With r2SCAN, we obtain for a dilute W solute in monoclinic TiHf3N (C2/m, monoclinic) an enthalpy of solution of W of 0.71 eV, a W dissolution enthalpy under solute-saturated conditions of 0.94 eV and a W impurity relaxation volume Ω_rel of -7.0 Å³.

With r2SCAN, we obtain for a dilute W solute in Ta5Au (Cmmm) an enthalpy of solution of W of -0.65 eV, a W dissolution enthalpy under solute-saturated conditions of -0.45 eV and a W impurity relaxation volume Ω_rel of -1.0 Å³.

Calculations on a dilute W solute in tetragonal Hf4ScN4 (I4/m, tetragonal) with r2SCAN yield an enthalpy of solution of W of 1.67 eV, a W dissolution enthalpy under solute-saturated conditions of 1.74 eV and a W impurity relaxation volume Ω_rel of -5.4 Å³.

With r2SCAN, we obtain for a dilute W solute in ε-Hf3N2 an enthalpy of solution of W of 1.55 eV, a W dissolution enthalpy under solute-saturated conditions of 1.61 eV and a W impurity relaxation volume Ω_rel of -5.9 Å³.

Calculations on a dilute W solute in Ti4BN2 (Cmcm) with r2SCAN yield an enthalpy of solution of W of 0.58 eV, a W dissolution enthalpy under solute-saturated conditions of 0.60 eV and a W impurity relaxation volume Ω_rel of -1.0 Å³.

Calculations on a dilute W solute in tetragonal Hf5BN4 (I4/m, tetragonal) with r2SCAN yield an enthalpy of solution of W of 2.69 eV, a W dissolution enthalpy under solute-saturated conditions of 2.71 eV and a W impurity relaxation volume Ω_rel of -4.3 Å³.

With r2SCAN, we obtain for a dilute W solute in cubic Ni3CoSi8 (Pm-3m, cubic) an enthalpy of solution of W of 1.56 eV, a W dissolution enthalpy under solute-saturated conditions of 2.22 eV and a W impurity relaxation volume Ω_rel of 15.5 Å³.

With r2SCAN, we obtain for a dilute W solute in RuB (P-6m2) an enthalpy of solution of W of 0.84 eV, a W dissolution enthalpy under solute-saturated conditions of 1.24 eV and a W impurity relaxation volume Ω_rel of 2.8 Å³.

With r2SCAN, we obtain for a dilute W solute in HfNbC (Pmn21) an enthalpy of solution of W of 0.67 eV, a W dissolution enthalpy under solute-saturated conditions of 0.78 eV and a W impurity relaxation volume Ω_rel of -6.7 Å³.

With r2SCAN, we obtain for a dilute W solute in monoclinic Ti2Hf2N3 (C2/m, monoclinic) an enthalpy of solution of W of 1.93 eV, a W dissolution enthalpy under solute-saturated conditions of 1.96 eV and a W impurity relaxation volume Ω_rel of -0.6 Å³.

With r2SCAN, we obtain for a dilute W solute in rhombohedral HfYN2 (R-3m, rhombohedral) an enthalpy of solution of W of 1.79 eV, a W dissolution enthalpy under solute-saturated conditions of 1.79 eV and a W impurity relaxation volume Ω_rel of -4.0 Å³.

With r2SCAN, we obtain for a dilute W solute in monoclinic Hf5ScN4 (C2/m, monoclinic) an enthalpy of solution of W of 1.82 eV, a W dissolution enthalpy under solute-saturated conditions of 2.01 eV and a W impurity relaxation volume Ω_rel of -6.0 Å³.

Calculations on a dilute W solute in rhombohedral ordered Hf0.75Ti0.25N (R-3m, rhombohedral) with r2SCAN yield an enthalpy of solution of W of 1.55 eV, a W dissolution enthalpy under solute-saturated conditions of 1.55 eV and a W impurity relaxation volume Ω_rel of -2.6 Å³.

With r2SCAN, we obtain for a dilute W solute in Zr4N (Cmce) an enthalpy of solution of W of 1.47 eV, a W dissolution enthalpy under solute-saturated conditions of 1.67 eV and a W impurity relaxation volume Ω_rel of -8.3 Å³.

Calculations on a dilute W solute in CsCl-type ruthenium monosilicide (Pm-3m, cubic) with r2SCAN yield an enthalpy of solution of W of 0.82 eV, a W dissolution enthalpy under solute-saturated conditions of 0.82 eV and a W impurity relaxation volume Ω_rel of 2.4 Å³.